Task: estimate the r²SCAN result for an In atom (bonded to 6 O; 3.65 Å from the defect) at an O vacancy holding one H (charge -1; as H on metal; the missing O was bonded to 3 In and 1 Ga; nearest metals Ga at 1.6 Å, In at 2.3 Å, In at 2.6 Å, In at 3.0 Å and In at 3.6 Å) in amorphous In-Ga mixed oxide with a molar In-to-Ga ratio of 3:1 (remark: not checked against measurements; a learned potential made the glass; it may ionize in a larger cell; metals trap two of the electrons, and in HSE06 such forms are almost never as stable as charge +1; without the cell's charged background, about 0.2 eV higher per unit of positive charge; with the core hole its sign may differ).
Answer: initial-state ΔBE(In 1s) vs. the In mean in the defect-free film -0.42 eV and initial-state indium 1s core-electron binding energy minus that of the same atom without the defect -0.23 eV

Task: estimate the r²SCAN result for an In atom (bonded to 5 O and 1 H; to 6 O without the defect; 1.88 Å from the defect) at interstitial H (charge -1; as H on metal; nearest metals Ga at 1.7 Å, In at 1.9 Å, Zn at 2.7 Å, In at 3.1 Å and Zn at 3.2 Å) in amorphous 1:1:2 indium-gallium-zinc oxide (remark: not checked against measurements; a learned potential made the glass; usually not the lowest form at this charge; without the cell's charged background, about 0.2 eV higher per unit of positive charge; with the core hole its sign may differ).
Answer: initial-state ΔBE(In 1s) vs. the In mean in the defect-free film 0.21 eV and initial-state indium 1s core-electron binding energy minus that of the same atom without the defect 0.59 eV

Q: What does r²SCAN give for an In atom (bonded to 5 O; 3.08 Å from the defect) at an O vacancy (charge +2; the missing O was bonded to 3 In and 1 Ga; nearest metals Ga at 2.1 Å, In at 2.4 Å, In at 2.4 Å, In at 2.6 Å and In at 3.1 Å) in amorphous InGaZnO4 of low density (5.53 g/cm³) (remark: not checked against measurements; a learned potential made the glass; without the cell's charged background, about 0.2 eV higher per unit of positive charge; with the core hole its sign may differ)?
A: The initial-state ΔBE(In 1s) vs. the In mean in the defect-free film is -0.17 eV and the initial-state indium 1s core-electron binding energy minus that of the same atom without the defect is 0.11 eV.

Task: estimate the r²SCAN result for an In atom (bonded to 5 O; to 6 O without the defect; 2.74 Å from the defect) at an O vacancy (charge 0; the missing O was bonded to 1 In, 2 Ga and 1 Zn; nearest metals Ga at 1.7 Å, Ga at 1.7 Å, Zn at 1.8 Å, In at 2.7 Å and Ga at 3.2 Å) in amorphous 1:3:6 indium-gallium-zinc oxide (remark: not checked against measurements; a learned potential made the glass; with the core hole its sign may differ).
Answer: initial-state ΔBE(In 1s) vs. the In mean in the defect-free film 0.18 eV and initial-state indium 1s core-electron binding energy minus that of the same atom without the defect -0.04 eV

Task: estimate the r²SCAN result for an In atom (bonded to 6 O; 2.07 Å from the defect) at an O vacancy (charge +2; the missing O was bonded to 4 In; nearest metals In at 2.1 Å, In at 2.2 Å, In at 2.5 Å, In at 2.7 Å and Ga at 3.7 Å) in amorphous In-Ga mixed oxide with a molar In-to-Ga ratio of 1:1 (remark: not checked against measurements; a learned potential made the glass; without the cell's charged background, about 0.2 eV higher per unit of positive charge; with the core hole its sign may differ).
Answer: initial-state ΔBE(In 1s) vs. the In mean in the defect-free film -0.32 eV and initial-state indium 1s core-electron binding energy minus that of the same atom without the defect -0.18 eV

Q: What does r²SCAN give for an In atom (bonded to 6 O; to 5 O without the defect; 2.80 Å from the defect) at interstitial H (charge -1; as a hydroxyl; nearest metals In at 2.7 Å, In at 2.8 Å, In at 2.9 Å, In at 3.0 Å and Zn at 3.1 Å) in amorphous In-Ga-Zn oxide (In:Ga:Zn = 3:1:1) (remark: not checked against measurements; a learned potential made the glass; metals trap two of the electrons, and in HSE06 such forms are almost never as stable as charge +1; includes a lasting rearrangement of the glass; without the cell's charged background, about 0.2 eV higher per unit of positive charge; with the core hole its sign may differ)?
A: The initial-state ΔBE(In 1s) vs. the In mean in the defect-free film is -0.49 eV and the initial-state indium 1s core-electron binding energy minus that of the same atom without the defect is -0.38 eV.

Task: estimate the r²SCAN result for an In atom (bonded to 6 O; 2.43 Å from the defect) at interstitial H (charge -1; as a hydroxyl; nearest metals Zn at 2.0 Å, In at 2.4 Å, In at 2.7 Å, In at 2.7 Å and In at 3.0 Å) in amorphous In-Zn mixed oxide with a molar In-to-Zn ratio of 1:1 (remark: not checked against measurements; a learned potential made the glass; metals trap two of the electrons, and in HSE06 such forms are almost never as stable as charge +1; without the cell's charged background, about 0.2 eV higher per unit of positive charge; with the core hole its sign may differ).
Answer: initial-state ΔBE(In 1s) vs. the In mean in the defect-free film 0.07 eV and initial-state indium 1s core-electron binding energy minus that of the same atom without the defect 0.05 eV

Task: estimate the r²SCAN result for an In atom (bonded to 5 O; 3.88 Å from the defect) at an O vacancy (charge +2; the missing O was bonded to 1 In, 1 Ga and 2 Zn; nearest metals Zn at 1.9 Å, In at 2.4 Å, Zn at 2.8 Å, Ga at 2.8 Å and Ga at 3.6 Å) in amorphous 2:1:1 indium-gallium-zinc oxide (remark: not checked against measurements; a learned potential made the glass; includes a lasting rearrangement of the glass; without the cell's charged background, about 0.2 eV higher per unit of positive charge; with the core hole its sign may differ).
Answer: initial-state ΔBE(In 1s) vs. the In mean in the defect-free film 0.19 eV and initial-state indium 1s core-electron binding energy minus that of the same atom without the defect 0.23 eV

Q: What does r²SCAN give for an In atom (bonded to 5 O; 3.85 Å from the defect) at interstitial H (charge -1; as a hydroxyl; nearest metals In at 2.5 Å, In at 2.8 Å, In at 2.8 Å, In at 3.1 Å and In at 3.4 Å) in amorphous In-Zn oxide (In:Zn = 2:1) (remark: not checked against measurements; a learned potential made the glass; metals trap two of the electrons, and in HSE06 such forms are almost never as stable as charge +1; includes a lasting rearrangement of the glass; without the cell's charged background, about 0.2 eV higher per unit of positive charge; with the core hole its sign may differ)?
A: The initial-state ΔBE(In 1s) vs. the In mean in the defect-free film is 0.26 eV and the initial-state indium 1s core-electron binding energy minus that of the same atom without the defect is -0.02 eV.

Task: estimate the r²SCAN result for an In atom (bonded to 5 O; 3.76 Å from the defect) at an O vacancy holding one H (charge +1; as H on metal; the missing O was bonded to 1 In, 1 Ga and 2 Zn; nearest metals Zn at 1.9 Å, Zn at 2.0 Å, Ga at 2.9 Å, Ga at 3.0 Å and In at 3.7 Å) in amorphous In-Ga-Zn oxide (In:Ga:Zn = 4:2:3) (remark: not checked against measurements; a learned potential made the glass; includes a lasting rearrangement of the glass; without the cell's charged background, about 0.2 eV higher per unit of positive charge; with the core hole its sign may differ).
Answer: initial-state ΔBE(In 1s) vs. the In mean in the defect-free film 0.25 eV and initial-state indium 1s core-electron binding energy minus that of the same atom without the defect 0.13 eV

Q: What does r²SCAN give for an In atom (bonded to 5 O; to 4 O without the defect; 2.76 Å from the defect) at interstitial H (charge -1; as a hydroxyl; nearest metals In at 2.4 Å, In at 2.5 Å, In at 2.8 Å, In at 2.9 Å and In at 2.9 Å) in amorphous 4:1:1 indium-gallium-zinc oxide (remark: not checked against measurements; a learned potential made the glass; it may ionize in a larger cell; metals trap two of the electrons, and in HSE06 such forms are almost never as stable as charge +1; includes a lasting rearrangement of the glass; without the cell's charged background, about 0.2 eV higher per unit of positive charge; with the core hole its sign may differ)?
A: The initial-state ΔBE(In 1s) vs. the In mean in the defect-free film is 0.37 eV and the initial-state indium 1s core-electron binding energy minus that of the same atom without the defect is -0.33 eV.

Q: What does r²SCAN give for an In atom (bonded to 5 O; 3.74 Å from the defect) at interstitial H (charge -1; as a hydroxyl; nearest metals Zn at 2.7 Å, In at 2.8 Å, In at 2.8 Å, In at 2.8 Å and Zn at 2.9 Å) in amorphous 5:1:3 indium-gallium-zinc oxide (remark: not checked against measurements; a learned potential made the glass; it may ionize in a larger cell; metals trap two of the electrons, and in HSE06 such forms are almost never as stable as charge +1; includes a lasting rearrangement of the glass; without the cell's charged background, about 0.2 eV higher per unit of positive charge; with the core hole its sign may differ)?
A: The initial-state ΔBE(In 1s) vs. the In mean in the defect-free film is 0.09 eV and the initial-state indium 1s core-electron binding energy minus that of the same atom without the defect is -0.01 eV.

Q: What does r²SCAN give for an In atom (bonded to 6 O; 3.94 Å from the defect) at an O vacancy (charge 0; the missing O was bonded to 2 Ga and 1 Zn; nearest metals Ga at 1.4 Å, Ga at 1.7 Å, Zn at 2.0 Å, Zn at 3.0 Å and In at 3.2 Å) in amorphous In-Ga-Zn oxide (In:Ga:Zn = 2:1:2) (remark: not checked against measurements; a learned potential made the glass; with the core hole its sign may differ)?
A: The initial-state ΔBE(In 1s) vs. the In mean in the defect-free film is -0.22 eV and the initial-state indium 1s core-electron binding energy minus that of the same atom without the defect is -0.06 eV.

Task: estimate the r²SCAN result for an In atom (bonded to 5 O and 1 H; to 5 O without the defect; 2.23 Å from the defect) at interstitial H (charge -1; as H on metal; nearest metals In at 1.8 Å, In at 2.2 Å, In at 2.8 Å, In at 3.4 Å and In at 3.5 Å) in amorphous In2O3 (remark: not checked against measurements; a learned potential made the glass; usually not the lowest form at this charge; without the cell's charged background, about 0.2 eV higher per unit of positive charge; with the core hole its sign may differ).
Answer: initial-state ΔBE(In 1s) vs. the In mean in the defect-free film -0.24 eV and initial-state indium 1s core-electron binding energy minus that of the same atom without the defect -0.08 eV

Task: estimate the r²SCAN result for an In atom (bonded to 5 O; 3.91 Å from the defect) at an O vacancy (charge 0; the missing O was bonded to 2 In, 1 Ga and 1 Zn; nearest metals In at 1.4 Å, Ga at 1.6 Å, In at 2.5 Å, Zn at 2.6 Å and Ga at 3.7 Å) in amorphous 1:3:2 indium-gallium-zinc oxide (remark: not checked against measurements; a learned potential made the glass; with the core hole its sign may differ).
Answer: initial-state ΔBE(In 1s) vs. the In mean in the defect-free film 0.01 eV and initial-state indium 1s core-electron binding energy minus that of the same atom without the defect -0.07 eV

Q: What does r²SCAN give for an In atom (with a share of the trapped electrons; neighbours O at 2.10, 2.12, 2.13 and 2.42 Å; nearest metal In at 2.67 Å; 2.7 Å from the defect) at interstitial H (charge -1; as a hydroxyl; nearest metals Zn at 2.5 Å, Ga at 2.6 Å, Zn at 2.6 Å, Zn at 2.6 Å and In at 2.7 Å) in amorphous 3:1:2 indium-gallium-zinc oxide (remark: not checked against measurements; a learned potential made the glass; it may ionize in a larger cell; metals trap two of the electrons, and in HSE06 such forms are almost never as stable as charge +1; includes a lasting rearrangement of the glass; without the cell's charged background, about 0.2 eV higher per unit of positive charge; with the core hole its sign may differ)?
A: The initial-state ΔBE(In 1s) vs. the In mean in the defect-free film is 0.43 eV and the initial-state indium 1s core-electron binding energy minus that of the same atom without the defect is -0.07 eV.

Task: estimate the r²SCAN result for an In atom (with a share of the trapped electrons; neighbours O at 2.05, 2.06 and 2.08 Å; nearest metal In at 2.66 Å; 2.49 Å from the defect) at interstitial H (charge -1; as a hydroxyl; nearest metals Zn at 2.2 Å, Zn at 2.3 Å, In at 2.5 Å, Zn at 2.7 Å and Zn at 2.9 Å) in amorphous 1:1:4 indium-gallium-zinc oxide (remark: not checked against measurements; a learned potential made the glass; metals trap two of the electrons, and in HSE06 such forms are almost never as stable as charge +1; includes a lasting rearrangement of the glass; without the cell's charged background, about 0.2 eV higher per unit of positive charge; with the core hole its sign may differ).
Answer: initial-state ΔBE(In 1s) vs. the In mean in the defect-free film -0.07 eV and initial-state indium 1s core-electron binding energy minus that of the same atom without the defect 0.29 eV

Task: estimate the r²SCAN result for an In atom (bonded to 5 O; to 6 O without the defect; 2.45 Å from the defect) at an O vacancy (charge +2; the missing O was bonded to 4 In; nearest metals In at 2.1 Å, In at 2.2 Å, In at 2.4 Å, In at 2.8 Å and In at 3.6 Å) in amorphous In-Zn oxide (In:Zn = 5:1) (remark: not checked against measurements; a learned potential made the glass; without the cell's charged background, about 0.2 eV higher per unit of positive charge; with the core hole its sign may differ).
Answer: initial-state ΔBE(In 1s) vs. the In mean in the defect-free film -0.20 eV and initial-state indium 1s core-electron binding energy minus that of the same atom without the defect -0.12 eV